Computed values

Task: estimate the r2SCAN+rVV10, for the best-conducting or the mean polarisation result for Na7Cd5 (#12).
Answer: lowest plasmon energy (best-conducting or mean polarization) 7.62 eV

Task: estimate the r2SCAN, for the best-conducting or the mean polarisation result for Rh2In5 (#194) (remark: above a zero of ε1 at 0.25 eV that is too damped to count).
Answer: lowest plasmon energy (best-conducting or mean polarization) 12.63 eV

Task: estimate the r2SCAN, for the best-conducting or the mean polarisation result for Co2MnAl (#225) (remark: above a zero of ε1 at 0.84 eV that is too damped to count).
Answer: lowest plasmon energy (best-conducting or mean polarization) 16.97 eV

Q: What does r2SCAN, for the best-conducting or the mean polarisation give for La2YO3 (#164) (remark: above a zero of ε1 at 3.02 eV that is too damped to count)?
A: The lowest plasmon energy (best-conducting or mean polarization) is 13.65 eV.

Task: estimate the r2SCAN, for the best-conducting or the mean polarisation result for La3TlO (#221) (remark: above a zero of ε1 at 0.81 eV that is too damped to count).
Answer: lowest plasmon energy (best-conducting or mean polarization) 8.32 eV

Q: What does r2SCAN, for the best-conducting or the mean polarisation give for heideite (FeTi2S4) (remark: above a zero of ε1 at 0.62 eV that is too damped to count)?
A: The lowest plasmon energy (best-conducting or mean polarization) is 20.89 eV.

Q: What does r2SCAN, for the best-conducting or the mean polarisation give for TaRhGe (#62) (remark: above a zero of ε1 at 0.15 eV that is too damped to count)?
A: The lowest plasmon energy (best-conducting or mean polarization) is 21.83 eV.

Task: estimate the r2SCAN, for the best-conducting or the mean polarisation result for Hf2ZnN (#194) (remark: above a zero of ε1 at 0.91 eV that is too damped to count).
Answer: lowest plasmon energy (best-conducting or mean polarization) 15.54 eV